Q: What does r2SCAN give for Nd2CuGa3 (P6/mmm)?
A: The cell volume per atom is 21.6 Å³ per atom.

Task: estimate the r2SCAN result for the (121) surface of CuPd7S8 (P-4) (slab: large).
Answer: adsorption energy E_ads of H at the r2SCAN level -0.44 eV

Q: What does band alignment in G0W0 (on r2SCAN's bands) give for the (100) surface of GeSi11C12 (Pm) (against: water)?
A: The G₀W₀ ionisation potential (IP) is 6.51 eV, the G0W0 electron affinity is 3.07 eV, the G₀W₀ band-edge margin for HER at pH 7 is 0.96 eV, the G0W0 driving force for oxygen evolution at pH 7 is 1.26 eV and the G₀W₀ minimum band-edge margin for overall water splitting at neutral pH on the lowest-energy surface is 0.96 eV.

Task: estimate the HSE06 result for Li2SnSe3 (Cmc21).
Answer: calculated minimum direct band gap 2.52 eV and calculated band gap in the presence of spin-orbit coupling 2.43 eV

Q: What does r2SCAN+U+rVV10 give for Cr2Br3Cl3 (R3)?
A: The net magnetization is 0.75 μB/atom.

Q: What does r2SCAN+U give for Ca7Mg2N6 (C2/m)?
A: The cell volume per atom is 15.6 Å³ per atom.

Task: estimate the r2SCAN result for Mn2Pd6B (Fm-3m).
Answer: cell volume per atom 14.3 Å³ per atom

Task: estimate the PBEsol result for Tl3HgCdTa3O14 (C2/c).
Answer: net magnetization 0.00 μB/atom

Task: estimate the HSE06 result for Rh4GeO8 (F-43m).
Answer: formation enthalpy -0.98 eV per atom

Q: What does r2SCAN+rVV10 give for CsKSiAs2 (C2/m)?
A: The calculated band-gap energy is 1.20 eV.

Task: estimate the the study of a defect in HSE06 (with r2SCAN's lattice and size correction) result for a H interstitial in Cu2BeSiTe4 (I-4).
Answer: EC − ED (HSE06) 0.99 eV, defect acceptor ionization energy EA − EV calculated with HSE06 0.46 eV, ionisation energy of the defect's deepest level with respect to the nearer band edge (HSE06) 0.46 eV and HSE06 ΔE_form(H_i, q = +1) at the top of the valence band with the chemical potential taken from H2 gas 1.52 eV

Q: What does r2SCAN give for Cs2Rb2Ge4Ta2O15 (C2)?
A: The ρ_calc is 5.09 g/cc, the signed distance to the hull of all other phases (positive above) is 40 meV per atom and the atomization energy per atom is 5.34 eV per atom.

Q: What does the study of doping limits (r2SCAN, against HSE06's band edges) give for Mg15CdO16 (Im-3m)?
A: The EF − EV at the p-type doping limit is 0.24 eV.

Q: What does r2SCAN give for Er8Co23PdB16 (Fmmm)?
A: The cell volume per atom is 10.7 Å³ per atom.

Q: What does r2SCAN give for Cs5F4 (P-3m1)?
A: The ρ_calc is 4.09 g/cc, the signed distance to the hull of all other phases (positive above) is 67 meV per atom, the atomization energy per atom is 3.24 eV per atom and the electronic DOS g(EF) is 0.15 per eV per atom.

Task: estimate the r2SCAN result for CsZr4Si4Te4 (Cmmm).
Answer: ρ_calc 5.23 g/cc, signed distance to the hull of all other phases (positive above) -18 meV per atom, atomization energy per atom 4.92 eV per atom and electronic DOS g(EF) 0.26 per eV per atom

Task: estimate the r2SCAN result for Mg4Hf3N7 (R3).
Answer: calculated band-gap energy 0.00 eV

Q: What does r2SCAN give for Ni2Au3Zn2Ga (P4/mmm)?
A: The rigidity modulus is 25 GPa and the elastic modulus (E) is 71 GPa.

Task: estimate the r2SCAN result for the (102) face of La2NSe (P4/nmm).
Answer: WF 2.59 eV

Task: estimate the r2SCAN result for the (21-30) face of Fe6Sn2B (P-62m).
Answer: surface energy γ 1.18 J/m^2

Task: estimate the HSE06 result for TlLuF6 (R-3).
Answer: calculated minimum direct band gap 6.29 eV

Task: estimate the r2SCAN result for Pb12O17 (P-1).
Answer: bulk modulus B0 65 GPa

Q: What does r2SCAN give for Ti3Mo2Tc2 (I4/mmm)?
A: The net magnetization is 0.00 μB/atom.

Q: What does optB86b-vdW give for BiSe2 (C2/m)?
A: The net magnetization is 0.00 μB/atom.